DFT results

orthorhombic MgSiN$_{2}$ by DFT (r2SCAN) -> density 3.16 g/cm³, energy above competing phases -216 meV/atom, cohesive energy 5.36 eV/atom; vs lab value: density 3.12 g/cm³ (X-ray density, X-ray powder diffraction)
ilmenite NaSbO$_{3}$ in #148, (0001)-oriented surface by DFT (r2SCAN) -> surface energy 0.35 J/m2
TiRhAs in #62, (013)-oriented surface by DFT (r2SCAN) -> surface energy 1.72 J/m2
Li$_{2}$Ca$_{4}$Si$_{4}$O$_{13}$ in #2 by DFT (r2SCAN) -> net magnetic moment 0.00 μB/atom
Ca2Fe7O11 in C2/m by r²SCAN+U -> bulk modulus 167 GPa
Y$_{5}$Al$_{3}$C$_{4}$ in #12, (20$\bar{3}$)-oriented surface by DFT (r2SCAN) -> surface energy 1.25 J/m2
Sm$_{2}$PdO$_{4}$ in #64 by DFT (r2SCAN) -> density 8.01 g/cm³, energy above competing phases 17 meV/atom
Mn$_{3}$Al$_{2}$Ge in #65, (131)-oriented surface by DFT (r2SCAN) -> work function 4.54 eV
BiInS$_{2}$ in #11 by DFT (r2SCAN) -> formation energy -0.55 eV/atom
AlCrCl6 in C2 by G0W0 from HSE06 -> least direct gap within one spin by G0W0 from HSE06 5.49 eV, splitting of the conduction edge between the spins by G0W0 from HSE06 1.05 eV, band gap by G0W0 from HSE06 5.46 eV, splitting of the valence edge between the spins by G0W0 from HSE06 0.49 eV
Fe$_{3}$Co$_{4}$Si in #123, double counting: fixed, bands: pbesol, kelvin: 600 by PBEsol+DMFT at 600 K with a fixed double counting -> magnetic ions' share of the states at the poorer edge of the gap by DMFT, taken as 0 if there is no gap or a wide band sets it 0.00 %, mean lasting moment of the Fe atoms by DMFT 2.47 μB
CaFe$_{4}$B$_{4}$ in #86 by DFT (r2SCAN) -> bulk modulus 157 GPa
Ti$_{5}$Hg$_{2}$C$_{3}$ in #166 by DFT (r2SCAN) -> shear modulus 92 GPa, Young's modulus 230 GPa
Co$_{4}$Pt in #87 by DFT (r2SCAN) -> shear modulus 85 GPa, Young's modulus 223 GPa
CaAl2Se2S2 in Cccm by derived from diffusion Monte Carlo on cohesion (with LDA's fixed nodes) and from the RPA on formation and cohesion (on r²SCAN's orbitals) -> shortfall of the RPA's cohesive energy 0.25 eV per atom
Cu$_{2}$CoO$_{4}$ in #227 by DFT (r2SCAN) -> largest atomic moment 2.06 μB, magnetisation 0.12 T
Sr$_{4}$NdMn$_{5}$O$_{15}$ in #12 by DFT (r2SCAN) (remark: 4f moments left out) -> largest atomic moment 2.67 μB, magnetisation 0.00 T, size of the spin polarisation at Fermi level 0.00 %, lead of parallel spins over the best other order -32 meV per magnetic atom
PbZrO$_{4}$ in #18 by r²SCANh -> net magnetic moment 0.00 μB/atom
BaMgO$_{2}$ in #152, (01$\bar{1}$1)-oriented surface by DFT (r2SCAN) -> surface energy 1.08 J/m2
LiTeO2Br in P21/m by hybrid DFT (HSE06) -> computed least direct gap 3.84 eV
AuInSe$_{2}$ in #43, light: 520, lifetime: 1, gap: HSE06, bands: semilocal by AMSET (on r²SCAN's bands) -> mobility of electrons in the cell 94.8 cm²/(V s), mobility of holes in the cell 3.6 cm²/(V s)
ReN$_{2}$ in #14 by r²SCAN, at 300 K with vibrations -> volume at 300 K with vibrations by r2SCAN 9.01 Å³ per atom
BaCu4S3 in Pnma by DFT (r2SCAN) -> formation energy -0.79 eV/atom
spinel CdGa$_{2}$O$_{4}$ in #227 by DFT (r2SCAN) -> formation energy -1.86 eV/atom; vs lab value: formation enthalpy -324.1 kcal/mol (298 K)
Nb$_{2}$CoB$_{2}$ in #71 by DFT (r2SCAN) -> density 7.99 g/cm³, energy above competing phases 42 meV/atom, cohesive energy 6.61 eV/atom, states at Fermi level 0.44 per eV per atom
chalcopyrite AgInS2 in I-42d by DFT (r2SCAN) -> electronic permittivity by r2SCAN 6.61
paramontroseite VO$_{2}$ by DFT (r2SCAN) -> largest atomic moment 0.85 μB, magnetisation 0.37 T, size of the spin polarisation at Fermi level 100 %, lead of parallel spins over the best other order 14 meV per magnetic atom
Ti$_{3}$Tc$_{2}$Al in #227 by DFT (r2SCAN) -> density 6.36 g/cm³, energy above competing phases 264 meV/atom, cohesive energy 5.35 eV/atom, states at Fermi level 1.18 per eV per atom
Mn$_{6}$NiPdN$_{2}$ in #123 by r²SCAN with spin-orbit coupling, self-consistent -> self-consistent anisotropy constant K in r2SCAN -0.11 MJ/m³, self-consistent anisotropy energy per magnetic atom in r2SCAN -0.0138 meV
Cd4SeS3 in Pmn21 by r²SCAN+rVV10 -> net magnetic moment 0.00 μB/atom
Hf3SiC in Cmcm, (010) surface by DFT (r2SCAN) -> surface energy 2.25 J/m2
VCo$_{2}$B$_{4}$ in #71 by r²SCAN+rVV10 -> volume 7.6 Å³/atom